ωB97M-V/SMD//B3LYP-D4 predicts that the second transition state for H2O cleaving the Si-Si bond of the Si model cluster Si(SiH₃)(OH)₂-SiH₃ in water (2 further explicit waters, in pure water, direct path with no adduct; at this point: H transfer) has a q_IAO(central Si) of 1.54 e and an IAO charge on the leaving Si of -0.07 e.
ωB97M-V/SMD//B3LYP-D4 predicts that the third transition state in the aqueous cleavage of the Si-Si bond of Si(OH)3-Si(SiH3)(GeH3)2 (a cluster model of SiGe) by F⁻ (3 further explicit waters, etchant at 1 mol/L, associative path; at this point: H transfer) has a q_IAO(central Si) of 1.95 e and an IAO charge on the leaving Si of -0.23 e.
ωB97M-V/SMD//B3LYP-D4 predicts that the third transition state in the aqueous cleavage of the Si-Si bond of Si(OH)3-Si(SiH3)(GeH3)2 (a cluster model of SiGe) by OH⁻ (3 further explicit waters, etchant at 1 mol/L, associative path; at this point: H transfer) has a q_IAO(central Si) of 1.89 e and an IAO charge on the leaving Si of -0.22 e.
ωB97M-V/SMD//B3LYP-D4 predicts that the second transition state in the aqueous acid hydrolysis of the Si-Ge bond of SiH(GeH₃)(OH)-GeH₃ (a cluster model of SiGe) by H₃O⁺ (3 further explicit waters, etchant at 1 mol/L, direct path with no adduct; at this point: 2 H transfers) has a q_IAO(central Si) of 1.24 e and an IAO charge on the leaving Ge of -0.17 e.
ωB97M-V/SMD//B3LYP-D4 predicts that the third TS in the Si-Ge bond-breaking reaction between OH⁻(aq) and the SiGe model cluster Si(SiH₃)₂(OH)-GeH₃ (3 further explicit waters, etchant at 1 mol/L, associative path; at this point: H transfer) has a q_IAO(central Si) of 1.08 e and an IAO charge on the leaving Ge of -0.07 e.
ωB97M-V/SMD//B3LYP-D4 predicts that the second intermediate in the aqueous cleavage of the Si-Ge bond of Si(OH)2F-GeH3 (a cluster model of SiGe) by HF2⁻ (3 further explicit waters, etchant at 1 mol/L, associative path; at this point: with the bond broken and a new group on the center) has a q_IAO(central Si) of 2.05 e and an IAO charge on the leaving Ge of -0.32 e.
ωB97M-V/SMD//B3LYP-D4 predicts that the second intermediate in the aqueous cleavage of the Si-Si bond of Si(OH)3-Si(SiH3)2GeH3 (a cluster model of SiGe) by HF (3 further explicit waters, etchant at 1 mol/L, associative path; at this point: with the bond broken and a new group on the center) has a q_IAO(central Si) of 2.00 e, an IAO charge on the leaving Si of -0.50 e and a Wiberg bond index of the newly formed Si–F bond of 0.62.